MgCdTe2 (P-4m2), +2.4% uniaxial strain along [001], other dimensions held by PBEsol → energy relative to the unstrained cell 2.617 meV/atom, uniaxial stress, positive in tension 1.126 GPa
NbAs (I41md), -1.5% uniaxial strain along [100] by PBEsol → energy relative to the unstrained cell 2.084 meV/atom, uniaxial stress, positive in tension -2.664 GPa
CoNiGeSi (Pmc21), -1.5% uniaxial strain along [100] by PET-MAD-S 1.6 (machine-learned potential) → energy relative to the unstrained cell 0.852 meV/atom, uniaxial stress, positive in tension -1.425 GPa
HfO2, ultrathin sheet, +1.2% biaxial strain in its plane by PET-MAD-S 1.6 (machine-learned potential) → energy relative to the unstrained cell 5.487 meV/atom, mean in-plane stress, positive in tension 2.369 N/m
InAl5N6 (P3m1), +1.8% shear strain between [1-100] and [11-20] by PET-MAD-S 1.6 (machine-learned potential) → energy relative to the unstrained cell 1.261 meV/atom, shear stress 2.004 GPa
1T-SnSe2 (P-3m1), +2% biaxial strain in the (0001) plane by LDA → energy relative to the unstrained cell 6.541 meV/atom, mean in-plane stress, positive in tension 2.014 GPa
CaCdZn (Ima2), -3% biaxial strain in the (001) plane by PET-OMAD-S (machine-learned potential) → energy relative to the unstrained cell 12.87 meV/atom, mean in-plane stress, positive in tension -3.126 GPa
LiInO2 (I41/amd), +3% biaxial strain in the (001) plane, other dimensions held by MACE-MPA-0+D3(BJ) (machine-learned potential) → energy relative to the unstrained cell 17.47 meV/atom, mean in-plane stress, positive in tension 7.740 GPa
TaIr3O8 (Cmmm), -1.5% uniaxial strain along [001] by PBE → energy relative to the unstrained cell 2.486 meV/atom, uniaxial stress, positive in tension -4.533 GPa
HfSnO4 (Cmmm), +0.5% biaxial strain in the (001) plane by PBE → energy relative to the unstrained cell 0.525 meV/atom, mean in-plane stress, positive in tension 1.605 GPa
zinc-blende AlP (F-43m), +2.4% biaxial strain in the (110) plane by rSCAN → energy relative to the unstrained cell 13.66 meV/atom, mean in-plane stress, positive in tension 4.383 GPa
In2Ga2P3Sb (Amm2), -0.8% uniaxial strain along [100] by PBE+D4 → energy relative to the unstrained cell 0.489 meV/atom, uniaxial stress, positive in tension -0.748 GPa
Mo3S4Te2, sheet, +0.8% uniaxial strain along a shortest lattice vector by MACE-MPA-0 (machine-learned potential) → energy relative to the unstrained cell 0.629 meV/atom, uniaxial stress, positive in tension 0.798 N/m
SnGe3Te4 (Cm), +1.2% biaxial strain in the (001) plane by SCAN → energy relative to the unstrained cell 1.443 meV/atom, mean in-plane stress, positive in tension 0.688 GPa
HfZr3O8 (P-4m2), +1.6% biaxial strain in the (001) plane by PW91 → energy relative to the unstrained cell 9.723 meV/atom, mean in-plane stress, positive in tension 8.237 GPa
CdMg2ZnTe4 (P-42m), +1% uniaxial strain along [100] by PBEsol → energy relative to the unstrained cell 0.231 meV/atom, uniaxial stress, positive in tension 0.255 GPa
VAsBr, ultrathin sheet, +3% biaxial strain in its plane by SevenNet-0 (machine-learned potential) → energy relative to the unstrained cell 15.13 meV/atom, mean in-plane stress, positive in tension 2.322 N/m
In2GaAlO6 (Cm), +2.25% uniaxial strain along [010], other dimensions held by LDA → energy relative to the unstrained cell 3.498 meV/atom, uniaxial stress, positive in tension 4.948 GPa
Cr3SnN (R-3m), -3% biaxial strain in the (11-20) plane, other dimensions held by CHGNet 0.3.0 (machine-learned potential) → energy relative to the unstrained cell 23.21 meV/atom, mean in-plane stress, positive in tension -12.85 GPa
MgZnO2 (R3m), +2% biaxial strain in the (0001) plane by PBE → energy relative to the unstrained cell 7.185 meV/atom, mean in-plane stress, positive in tension 4.700 GPa
wurtzite ZnSe (P63mc), +0.8% uniaxial strain along [0001] by MACE-MPA-0 (machine-learned potential) → energy relative to the unstrained cell 0.451 meV/atom, uniaxial stress, positive in tension 0.757 GPa
SnSi7C8 (R3m), -1% biaxial strain in the (0001) plane by PET-OMat-S+D3(BJ) (machine-learned potential) → energy relative to the unstrained cell 3.732 meV/atom, mean in-plane stress, positive in tension -5.502 GPa
Y3ScO6 (R3), +1% biaxial strain in the (10-10) plane by LDA → energy relative to the unstrained cell 1.921 meV/atom, mean in-plane stress, positive in tension 2.334 GPa
BaCaTi2O6 (Fm-3m), +0.75% biaxial strain in the (111) plane by SevenNet-0 (machine-learned potential) → energy relative to the unstrained cell 1.451 meV/atom, mean in-plane stress, positive in tension 2.466 GPa
SnSi3C4 (P3m1), +2.25% biaxial strain in the (0001) plane, other dimensions held by GFN1-xTB (tight binding) → energy relative to the unstrained cell 18.35 meV/atom, mean in-plane stress, positive in tension 10.55 GPa
ZnGeN2 (P21/c), -1.5% biaxial strain in the (001) plane by PBEsol → energy relative to the unstrained cell 5.218 meV/atom, mean in-plane stress, positive in tension -4.310 GPa
Bi-IV (Cmce), -1% biaxial strain in the (001) plane by PET-OMat-S (machine-learned potential) → energy relative to the unstrained cell 1.175 meV/atom, mean in-plane stress, positive in tension -0.589 GPa
Sc3In2N5 (I4/mmm), -2% biaxial strain in the (001) plane by PBEsol → energy relative to the unstrained cell 12.42 meV/atom, mean in-plane stress, positive in tension -8.684 GPa
HgZnTe2 (R3m), +2.4% biaxial strain in the (0001) plane, other dimensions held by PBEsol → energy relative to the unstrained cell 10.62 meV/atom, mean in-plane stress, positive in tension 2.222 GPa
HfTaC2 (R-3m), -1.5% biaxial strain in the (0001) plane by MACE-MPA-0 (machine-learned potential) → energy relative to the unstrained cell 11.44 meV/atom, mean in-plane stress, positive in tension -10.58 GPa
WS2 (P63/mmc), +3% biaxial strain in the (0001) plane, other dimensions held by GFN1-xTB (tight binding) → energy relative to the unstrained cell 22.06 meV/atom, mean in-plane stress, positive in tension 6.510 GPa
In2Ga2P3As (R3m), +3% uniaxial strain along [0001] by GFN1-xTB (tight binding) → energy relative to the unstrained cell 6.974 meV/atom, uniaxial stress, positive in tension 3.086 GPa